{"compound": "O1 Rb2", "space_group": "R-3m", "system": "(11-20) facet, slab thickness = 4.2 Å", "method": "PBEsol", "mean nearest-neighbour distance [Å]": 2.542, "vertical distance between the film's topmost and bottommost nuclei [Å]": 2.932, "shortest interatomic distance [Å]": 2.500}
{"compound": "Al5 As8 Ga3", "space_group": "Cm", "system": "neutral vacancy on the Al sublattice (site 2 of 4), periodic cell with 32 atoms", "method": "r²SCAN", "remark": "doubtful: the moment doesn't fit the electron count, so bands are partly filled on this k-mesh", "net spin magnetisation per cell [μB]": 1.369, "highest spin moment of any atom [μB]": 0.228}
{"compound": "Ru2 Y3 Zn1", "space_group": "P4/mmm", "method": "GAM", "DOS within ~0.2 eV of EF [states/eV per atom]": 0.694}
{"compound": "As4 Ca2 Mn1 Ni3", "space_group": "C222", "system": "Ca-site Sc, 1/6 substitution", "method": "r²SCAN", "DOS within ~0.4 eV of EF [states/eV per atom]": 0.390, "spin polarization P close to the Fermi level [%]": 7.50, "net spin magnetisation per cell [μB]": 11.54, "highest spin moment of any atom [μB]": 3.883}
{"compound": "Cd1 Li8 N4 Zn1", "space_group": "P2/m", "method": "HSE06", "median energy of optical excitations [eV]": 5.447}
{"compound": "Hf3 Se4 Ta1 Te4", "space_group": "Cm", "method": "rev-vdW-DF2", "DOS within ~0.4 eV of EF [states/eV per atom]": 0.363}
{"compound": "Bi1 Ge1 Sc2 Te2 Y2", "space_group": "P2/m", "method": "LDA", "average volume per atom [Å³ per atom]": 25.6}
{"compound": "Nb2O2F3", "space_group": "C2/c", "system": "(001) surface, 5.4 Å film", "method": "r²SCAN", "mean nearest-neighbour distance [Å]": 1.951, "vertical distance between the film's topmost and bottommost nuclei [Å]": 7.058, "shortest interatomic distance [Å]": 1.848}
{"compound": "As1 Ba1 Sb1", "space_group": "P3m1", "system": "As-site Ni, 1/9 substitution", "method": "r²SCAN+rVV10", "DOS within ~0.4 eV of EF [states/eV per atom]": 0.413}
{"compound": "Al4 Co2 Cu1 Ni1", "space_group": "P4mm", "method": "GAM", "DOS within ~0.4 eV of EF [states/eV per atom]": 0.429}
{"compound": "Al2 In1 Sb3", "space_group": "Imm2", "system": "(010) facet, slab thickness = 6.7 Å", "method": "r²SCAN", "surface energy γ [J/m²]": 0.65}
{"compound": "Al1 Ga1 S1 Se2", "space_group": "Cc", "method": "PET-OMAD-S (machine-learned potential)", "G_VRH [GPa]": 20.24, "Young's modulus E in the Hill approximation [GPa]": 49.53, "isotropic Poisson ratio (VRH)": 0.223, "isotropic aggregate VP [km/s]": 3.743, "transverse sound velocity vt of the polycrystalline aggregate [km/s]": 2.234, "Debye temperature derived from elastic moduli [K]": 257.1}
{"compound": "Nb1 Pd3", "space_group": "Pmmn", "method": "r²SCAN", "DOS within ~0.4 eV of EF [states/eV per atom]": 0.555}
{"compound": "Hg1 K1 Se1", "space_group": "C2/m", "system": "(001) facet, slab thickness = 21.7 Å", "method": "PBEsol", "VBM depth below vacuum [eV]": 3.27}
{"compound": "Hf1 N4 Ti3", "space_group": "I4/mmm", "system": "N-site B (next to 1 Hf and 5 Ti), 1/16 substitution", "method": "PET-OMat-S (machine-learned potential)", "substitutional energy [eV]": 2.39}
{"compound": "Ag9 Cu1", "space_group": "P4/mmm", "system": "(101) facet, slab thickness = 8.5 Å", "method": "r²SCAN", "DOS within ~0.2 eV of EF [states/eV per atom]": 0.289}
{"compound": "Ga8 S5 Se3", "space_group": "Cm", "method": "vdW-DF2", "remark": "doubtful: it includes the strain energy of another functional's geometry", "mixing enthalpy with respect to P63/mmc GaSe and P63/mmc GaS [meV per atom]": 6.379}
{"compound": "CsCl-type RuAl", "system": "Al-site Nb, 1/16 substitution", "method": "MS-B86bl", "remark": "doubtful: it includes the strain energy of another functional's geometry", "substitutional energy [eV]": -0.21}
{"compound": "Ga2 Zn1 Zr1", "space_group": "P4/mmm", "system": "neutral vacancy on the Zn sublattice, periodic cell with 32 atoms", "method": "r²SCAN", "DOS within ~0.4 eV of EF [states/eV per atom]": 0.251}
{"compound": "Mo1 S6 Se2 Ta3", "space_group": "Imm2", "system": "Ta-site Bi (next to 4 S and 2 Se), 1/6 substitution", "method": "HISS", "remark": "doubtful: the cells may differ in a second way, such as a distortion that only some of them made, so their differences needn't come from the stated change", "DOS within ~0.4 eV of EF [states/eV per atom]": 0.311}
{"compound": "Cu1 P2 Si1", "space_group": "I-42d", "method": "PET-OMAD-S (machine-learned potential)", "C44 [GPa]": 22.05, "isotropic Poisson ratio (VRH)": 0.422}
{"compound": "S3 Te1 W2", "space_group": "Cm", "system": "2D sheet, 2 monolayers", "method": "HISS", "computed E_gap [eV]": 1.03}
{"compound": "InAl5", "space_group": "P4/mmm", "system": "neutral Al vacancy (site 3 of 3), 54-atom cell", "method": "r²SCAN", "average outward relaxation of the first-neighbor shell around the defect [Å]": -0.050, "largest host-atom relaxation distance [Å]": 0.119}
{"compound": "CaPd2Sn", "system": "(100) film, about 8 Å thick (on the ordered crystal's own axes), with Pb for the outermost Sn", "method": "HISS", "DOS within ~0.2 eV of EF [states/eV per atom]": 0.445}